Computed values

* KBa3Nb4O12 (space group P4/mmm), N substituting for O (site 3 of 3), 1 in 24: SCAN+rVV10 (remark: doubtful: it includes the strain energy of another functional's geometry) substitutional energy 2.94 eV
* W-Mo-Ru-Co compound WMoRu3Co3 (space group No. 187), Ni_Ru, 1 in 9: PBEsol substitutional energy -0.24 eV
* Rh3Ga4 (space group R-3m), Ir substituting for Rh (14-fold site), 1 in 12: LDA (remark: doubtful: it includes the strain energy of another functional's geometry) substitutional energy 0.60 eV
* Rh3Sn4 (space group R-3m), Co substituting for Rh (next to 2 Rh and 6 Sn), 1 in 12: HSE06 substitutional energy 2.04 eV
* hexagonal GaTe (space group P63/mmc), In substituting for Te, 1 in 16: BEEF-vdW substitutional energy 2.09 eV
* calcium ruthenium silver oxide (Ca2RuAg3O6) (space group No. 12), Hg_Ag (3-fold site), 1 in 9: GAM (remark: not the ground state; doubtful: it includes the strain energy of another functional's geometry) substitutional energy 0.25 eV
* Nb-Ru-Al compound NbRu2Al (space group No. 225), Sn_Al, 1 in 8: mBEEF substitutional energy 1.79 eV
* Nb-Ir compound NbIr (space group No. 123), Cr_Nb, 1 in 16: PBEsol substitutional energy 0.65 eV
* CV2 (space group P-3m1), Ag substituting for V, 1 in 18: PET-MAD-S 1.6 (machine-learned potential) substitutional energy 3.82 eV
* Ti-Ir-Sn compound Ti3Ir2Sn3 (space group No. 189), W_Ti, 1 in 9: SCAN (remark: doubtful: it includes the strain energy of another functional's geometry) substitutional energy 2.41 eV
* W3MoS2Se6 (space group No. 8), Ta_W (next to 6 Se), 1 in 6: optB88-vdW (remark: doubtful: it includes the strain energy of another functional's geometry) substitutional energy -0.61 eV
* ScAg2Sb (space group P4/mmm), Hf substituting for Sc, 1 in 8: MACE-MPA-0 (machine-learned potential) substitutional energy 0.87 eV
* platinum nitride (PtN2) (space group No. 205), Sc_Pt, 1 in 8: HSE06 (remark: doubtful: it includes the strain energy of another functional's geometry) substitutional energy -2.08 eV
* Co2AuTe4 (space group I41/amd), Se substituting for Te, 1 in 16: r²SCAN+SOC (remark: doubtful: it includes the strain energy of another functional's geometry) substitutional energy -0.07 eV
* Ca-Mg-Y compound CaMg6Y (space group No. 123), Zn_Mg (site 1 of 2), 1 in 24: WC (remark: doubtful: it includes the strain energy of another functional's geometry) substitutional energy 0.13 eV
* In4PAsSb2 (space group No. 156), Bi_As, 1 in 4: r2SCAN substitutional energy 0.75 eV
* tungsten arsenide (WAs2) (space group No. 12), Nb_W, 1 in 12: PET-OMAD-S (machine-learned potential) substitutional energy -1.48 eV
* scandium sulfide (Sc2S) (space group No. 186), Se_S, 1 in 8: HSE06 substitutional energy 0.76 eV
* barium platinum silicide (Ba2Pt5Si) (space group No. 107), In_Si, 1 in 4: rev-vdW-DF2 (remark: doubtful: it includes the strain energy of another functional's geometry) substitutional energy 1.60 eV
* technetium silicide (TcSi) (space group No. 198), Al_Si, 1 in 16: r²SCAN+SOC (remark: doubtful: it includes the strain energy of another functional's geometry) substitutional energy 0.33 eV
* barium platinum silicide (BaPt4Si4) (space group No. 87), La_Ba, 1 in 4: HSE06 substitutional energy 0.01 eV
* 2H ε-GaSe, Bi_Ga (site 1 of 2), 1 in 16: LDA (remark: doubtful: it includes the strain energy of another functional's geometry) substitutional energy 2.08 eV
* Mn-Ir-Al compound MnIr3Al2 (space group No. 164), Hg_Al, 1 in 12: r2SCAN (remark: doubtful) substitutional energy 4.09 eV
* rubidium titanium fluoride (Rb2TiF5) (space group No. 123), Br_F (2-fold site), 1 in 20: SevenNet-l3i5 (machine-learned potential) substitutional energy 2.88 eV